Calculated properties

When layered perovskite KLaTiO4 is calculated with r2SCAN shifted to the HSE06 gap, the refractive index at 589 nm (across c) is 2.02 and the refractive index at 589 nm (along c) is 2.09.